First-principles data

Compound & Space group & Case & Functional & Result \\
\hline
Ge3Si2C & P3m1 & antimony atom occupying a silicon lattice site (site 1 of 2), on 1 of 8 sublattice sites & r²SCAN & density of states within about 0.4 eV of the Fermi energy 0.138 states/eV per atom \\
(110)-oriented RuNiAl2 surface & P4/mmm & d_slab = 4.2 Å & PBEsol & surface energy per unit area 2.3 J m⁻² \\